Calculated properties

Task: estimate the r2SCAN+rVV10 result for Ta6C2N (space group No. 162) (partner: Cu(111)).
Answer: work of adhesion to Cu(111) by r2SCAN+rVV10 4.56 J/m²

Q: What does r2SCAN+rVV10 give for Co3Si5Sb (space group No. 164) (partner: Cu(111))?
A: The work of adhesion to Cu(111) by r2SCAN+rVV10 is 1.84 J/m², the wetting ratio with Cu(111) by r2SCAN+rVV10 is 0.49 and the energy of the interface with Cu(111) by r2SCAN+rVV10 is 0.34 J/m².

Q: What does r2SCAN+rVV10 give for Ir4Zn2GaAl (space group No. 123) (partner: Cu(111))?
A: The work of adhesion to Cu(111) by r2SCAN+rVV10 is 4.39 J/m² and the wetting ratio with Cu(111) by r2SCAN+rVV10 is 1.18.

Task: estimate the r2SCAN+rVV10 result for Ta8CoSi3 (space group Cmme) (partner: Cu(111)).
Answer: work of adhesion to Cu(111) by r2SCAN+rVV10 4.49 J/m² and wetting ratio with Cu(111) by r2SCAN+rVV10 1.21